Calculated properties

cubic double perovskite Ba2MgWO6 by r2SCAN+rVV10 (remark: the highest polar mode's) → TO phonon at Γ 601 cm⁻¹
zircon-type LuVO4 by PBE0 (remark: the highest polar mode's) → TO phonon at Γ 833 cm⁻¹
rock salt CaSe (#225) by vdW-DF2 → TO phonon at Γ 162 cm⁻¹ [measured: zone-centre TO phonon 168 cm⁻¹]
NaCl-type SrSe by HSEsol → TO phonon at Γ 140 cm⁻¹ [measured: zone-centre TO phonon 141 cm⁻¹]
rock-salt NaBr (Fm-3m) by HSE06 → TO phonon at Γ 126 cm⁻¹ [measured: zone-centre TO phonon 134 cm⁻¹ (infrared reflectivity oscillator fit)]
cubic ZrO2 (#225) by rev-vdW-DF2 → TO phonon at Γ 243 cm⁻¹ [measured: zone-centre TO phonon 354 cm⁻¹ (fluorite)]
perovskite KCoF3 by HSE06+D3 (remark: the highest polar mode's) → TO phonon at Γ 441 cm⁻¹
trigonal Li2ZrF6 by PBE0 (remark: the highest polar mode's) → TO phonon at Γ 492 cm⁻¹